Calculated properties

Within hybrid DFT (HSE06), interstitial H in amorphous In-Ga-Zn oxide (In:Ga:Zn = 2:1:1) (171-atom sample no. 6, Fermi level at the conduction band minimum, against ½H2) (remark: a learned potential made the glass; the activation energy is too high, to judge by measurements) is found to have a combined formation (lowest) and long-range migration energy, E_f + E_b, in the +1 charge state of 0.08 eV.

Within DD-PBE0, interstitial H in amorphous In-W oxide (In:W = 5:1) (165-atom sample no. 2, Fermi level at the conduction band minimum, against ½H2) (remark: a learned potential made the glass; the activation energy is too high, to judge by measurements on In-Ga-Zn oxides) is found to have a combined formation (lowest) and long-range migration energy, E_f + E_b, in the +1 charge state of 0.99 eV.

Within HISS, interstitial H in amorphous In-Si oxide (In:Si = 5:1) (155-atom sample no. 4, Fermi level at the conduction band minimum, against ½H2) (remark: a learned potential made the glass; the activation energy is too high, to judge by measurements on In-Ga-Zn oxides) is found to have a combined formation (lowest) and long-range migration energy, E_f + E_b, in the +1 charge state of 0.53 eV.